| Crystal | Space group | Theory | Result |
|---|---|---|---|
| tetragonal InAuBa2 | No. 123 | r2SCAN | per-atom electron population of the occupied In(5p) states 2.7; occupied In 5p band centre relative to E_F -0.88 eV |
| orthorhombic ordered Na0.5Li0.5YF4 | No. 63 | r2SCAN | per-atom electron population of the occupied Y(4d) states 0.9; DOS-weighted average of E − E_VBM over occupied Y 4d states -2.02 eV; per-atom electron population of the occupied F(2p) states 5.6; DOS-weighted average of E − E_VBM over occupied F 2p states -1.19 eV |
| orthorhombic ordered Hf0.75Ti0.25In | No. 53 | r2SCAN | per-atom electron population of the occupied In(5p) states 2.3; occupied In 5p band centre relative to E_F -3.23 eV |
| orthorhombic Pd9La2Sb3 | No. 63 | r2SCAN | per-atom electron population of the occupied La(5d) states 2.0; occupied La 5d band centre relative to E_F -2.88 eV; per-atom electron population of the occupied La(4f) states 0.2; occupied La 4f band centre relative to E_F -2.33 eV; per-atom electron population of the occupied Pd(4d) states 9.4; occupied Pd 4d band centre relative to E_F -3.01 eV |
| hexagonal BiAu4Ag | No. 191 | r2SCAN | per-atom electron population of the occupied Bi(6p) states 3.3; occupied Bi 6p band centre relative to E_F -3.90 eV |
| tetragonal W5Sb4 | No. 87 | r2SCAN | per-atom electron population of the occupied W(5d) states 5.2; occupied W 5d band centre relative to E_F -3.05 eV; per-atom electron population of the occupied Sb(5s) states 1.6; occupied Sb 5s band centre relative to E_F -10.51 eV; per-atom electron population of the occupied Sb(5p) states 3.3; occupied Sb 5p band centre relative to E_F -4.41 eV |
| Mg4Ir2SnSi | P-6m2 | r2SCAN | per-atom electron population of the occupied Si(3p) states 3.4; occupied Si 3p band centre relative to E_F -3.37 eV |
| orthorhombic GaAc | No. 63 | r2SCAN | per-atom electron population of the occupied Ga(4p) states 2.2; occupied Ga 4p band centre relative to E_F -1.90 eV |
| orthorhombic Li6H4O | No. 63 | r2SCAN | per-atom electron population of the occupied O(2p) states 5.5; DOS-weighted average of E − E_VBM over occupied O 2p states -1.32 eV; per-atom electron population of the occupied H(1s) states 1.6; DOS-weighted average of E − E_VBM over occupied H 1s states -2.04 eV |
| tetragonal TiZrSb | No. 139 | r2SCAN | per-atom electron population of the occupied Sb(5p) states 3.7; occupied Sb 5p band centre relative to E_F -3.97 eV |
| HgAl2S4 | I-4 | r2SCAN | per-atom electron population of the occupied Hg(5d) states 9.9; DOS-weighted average of E − E_VBM over occupied Hg 5d states -5.79 eV; per-atom electron population of the occupied Al(3p) states 1.6; per-atom electron population of the occupied S(3p) states 4.8; DOS-weighted average of E − E_VBM over occupied S 3p states -1.96 eV |
| Cs2Cu2P6O18·8H2O | P-1 | r2SCAN+U | per-atom electron population of the occupied P(3p) states 1.2; DOS-weighted average of E − E_VBM over occupied P 3p states -5.76 eV; per-atom electron population of the occupied O(2p) states 5.0; DOS-weighted average of E − E_VBM over occupied O 2p states -3.28 eV |